Computed values

formula, case, functional, remark, O K-edge absorption onset at a cross section of 0.25 Mb [eV], O K-edge absorption centroid position in the 528–548 eV window [eV], "E_peak (O K-edge XAS, peak 1 of 2) [eV]", hν at the 2nd of 2 O K-edge absorption maxima [eV]
a-In–Ga–Zn–O with cation ratio In:Ga:Zn = 4:2:3, "O atom (neighbours Ga at 1.96 Å (which has 4 O), Zn at 2.00 Å (4 O), Ga at 2.01 Å (5 O), In at 2.40 Å (6 O)), defect-free, melt-quenched sample 5, broadened by 1 eV, energy scale aligned to the experimental peak of ZnO", r2SCAN with half a core hole, such values missed their lab check; a learned potential made the glass, 532.43, 538.72, 534.7, 538.5